Computed values

When Sc$_3$Pd$_2$Si$_3$ (Cmcm) is calculated with r2SCAN meta-GGA, the field gradient Vzz (Pd) is 4.84 ×10²¹ V/m², the field gradient's asymmetry (Pd) is 0.56, the quadrupole coupling size (Pd) is 77.2 MHz and the highest NQR line (Pd) is 22.0 MHz.
When CsCdAuTe$_2$ (Cmme) is calculated with r²SCAN+rVV10, the field gradient Vzz (Te) is -11.9 ×10²¹ V/m² and the field gradient's asymmetry (Te) is 0.89.
When polar lithium osmate is calculated with r2SCAN meta-GGA, the field gradient Vzz (Li) is 0.138 ×10²¹ V/m², the field gradient's asymmetry (Li) is 0.00, the quadrupole coupling size (Li) is 0.133 MHz, the highest NQR line (Li) is 0.066 MHz, the field gradient Vzz (O) is 8.54 ×10²¹ V/m² and the field gradient's asymmetry (O) is 0.21.
When MnPdTeO$_6$ (P-31c) is calculated with r²SCAN+U, the field gradient Vzz (O) is -14.5 ×10²¹ V/m², the field gradient's asymmetry (O) is 0.31, the quadrupole coupling size (O) is 8.95 MHz and the highest NQR line (O) is 2.64 MHz.
We ran r²SCAN+U on TlCoScF$_6$ (C2/m) and found that its field gradient Vzz (Tl) is -15.9 ×10²¹ V/m², its field gradient's asymmetry (Tl) is 0.20, its field gradient Vzz (Co) is 9.33 ×10²¹ V/m², its field gradient's asymmetry (Co) is 0.51, its quadrupole coupling size (Co) is 94.8 MHz and its highest NQR line (Co) is 19.8 MHz.
We ran r²SCAN+rVV10 on C$_{16}$H$_{11}$NO$_2$ (P-1) and found that its field gradient Vzz (N) is -7.59 ×10²¹ V/m², its field gradient's asymmetry (N) is 0.06, its quadrupole coupling size (N) is 3.75 MHz and its highest NQR line (N) is 2.87 MHz.
When SrBeAsH (P3m1) is calculated with r2SCAN meta-GGA, the field gradient Vzz (H) is 0.58 ×10²¹ V/m², the field gradient's asymmetry (H) is 0.00, the quadrupole coupling size (H) is 0.040 MHz and the highest NQR line (H) is 0.030 MHz.
We ran r2SCAN meta-GGA on Sr$_3$Al$_2$Si$_3$ (Cmcm) and found that its field gradient Vzz (Al) is -0.34 ×10²¹ V/m², its field gradient's asymmetry (Al) is 0.95, its quadrupole coupling size (Al) is 1.21 MHz and its highest NQR line (Al) is 0.324 MHz.
We ran r2SCAN meta-GGA on PdPt$_6$Zn$_2$ (C2/m) and found that its field gradient Vzz (Pd) is -3.24 ×10²¹ V/m², its field gradient's asymmetry (Pd) is 0.44, its quadrupole coupling size (Pd) is 51.6 MHz, its highest NQR line (Pd) is 15.0 MHz, its field gradient Vzz (Zn) is -2.13 ×10²¹ V/m² and its field gradient's asymmetry (Zn) is 0.30.
We ran r²SCAN+rVV10 on Cs₂Sr₂USe₆ (C2/m) and found that its field gradient Vzz (Cs) is -8.87 ×10²¹ V/m², its field gradient's asymmetry (Cs) is 0.41, its quadrupole coupling size (Cs) is 0.736 MHz, its highest NQR line (Cs) is 0.155 MHz, its field gradient Vzz (Sr) is 2.39 ×10²¹ V/m² and its field gradient's asymmetry (Sr) is 0.00.
We ran r²SCAN+rVV10 on BaIr$_4$Bi$_{12}$ (Im-3) and found that its field gradient Vzz (Ba) is 0.00 ×10²¹ V/m², its field gradient Vzz (Bi) is -28.6 ×10²¹ V/m², its field gradient's asymmetry (Bi) is 0.31, its quadrupole coupling size (Bi) is 292 MHz and its highest NQR line (Bi) is 48.3 MHz.
When C$_{20}$H$_{18}$N$_4$NiO$_6$ (P-1) is calculated with r²SCAN+rVV10, the field gradient Vzz (Ni) is -6.49 ×10²¹ V/m², the field gradient's asymmetry (Ni) is 0.21, the quadrupole coupling size (Ni) is 25.4 MHz and the highest NQR line (Ni) is 12.8 MHz.